Simulation summary

crystal  case  functional  remark  quadrupole coupling C_Q of ¹⁷O [MHz]
InGaZnO4 (amorphous, quench rate = 3 K/ps)  O atom (bonded to 1 In, 1 Ga and 2 Zn; 2.82 Å from the defect) at an O vacancy (charge 0; the missing O was bonded to 2 Ga and 1 Zn; nearest metals Ga at 1.4 Å, Zn at 1.4 Å, Ga at 2.1 Å, Zn at 3.5 Å and Zn at 3.6 Å)  LAK on r²SCAN geometries  such values missed their lab check; a learned potential made the glass; the sign means little, as η is near 1  1.74